Within RPBE, the AgTa₅(001) surface in C2/m (slab: large) is found to have a RPBE ΔE_ads(*O) of 1.98 eV.

The (100) surface of RbTa3Mo6Si18N36 in Amm2 was studied in RPBE, where its RPBE ΔE_ads(*O) equals 3.25 eV.

Within RPBE, the Ni₇Pr(001) surface in C2/m is found to have a RPBE ΔE_ads(*O) of -0.85 eV.

Within RPBE, the Ir₂Os(113) surface in P4/mmm is found to have a RPBE ΔE_ads(*O) of 0.27 eV, a RPBE ΔE_ads(*N) of -0.52 eV and a difference in energy of adsorption (N minus O) at the GGA-RPBE level of -0.79 eV.